DFT results

CsAuBr3 perovskite (I4/mmm), neutral vacancy on the Au sublattice (4-fold site), cell size N_atoms = 30 by revPBE+D3(BJ) => total spin moment per cell 1 μB, highest spin magnetic moment among all atomic sites 0.228 μB
SnSi6C7 (R3m), B on the C site (site 2 of 7), B doping level: 4.76% by GGA-PBEsol (remark: doubtful) => total spin moment per cell 0.120 μB, highest spin magnetic moment among all atomic sites 0.021 μB
MoSeTe (P-3m1), Br substituting for Te, under +1.2% of biaxial strain in the (0001) plane (on the ordered crystal's own axes), 1 in 8 by HSE (remark: doubtful) => total spin moment per cell 1 μB
ordered Mg0.5Zn0.5Te (P3m1), As on the Te site (site 5 of 6), As doping level: 16.7% by PBE+D3(BJ) (remark: doubtful) => total spin moment per cell 0.349 μB, highest spin magnetic moment among all atomic sites 0.303 μB
alpha-cristobalite-like carbon dioxide, B on the C site, B doping level: 12.5% by PBE+D3(BJ) (remark: doubtful: the moment doesn't fit the electron count, so bands are partly filled on this k-mesh) => total spin moment per cell 0.637 μB, highest spin magnetic moment among all atomic sites 0.052 μB
Si2GeO6 (C2), Ag on the Ge site, sublattice concentration 1/4 by GGA-PBE => total spin moment per cell 1 μB, highest spin magnetic moment among all atomic sites 0.171 μB
Cd2Zn2S3Se (P3m1), neutral vacancy on the Cd sublattice (site 1 of 2), cell size N_atoms = 32 by GGA-PBEsol (remark: doubtful: the moment doesn't fit the electron count, so bands are partly filled on this k-mesh) => total spin moment per cell 0.804 μB, highest spin magnetic moment among all atomic sites 0.101 μB
ordered Mg0.75Zn0.25F2 (Pmmm), neutral vacancy on the Mg sublattice (site 3 of 3), cell size N_atoms = 36 by RPBE+D3 (remark: doubtful) => total spin moment per cell 1.999 μB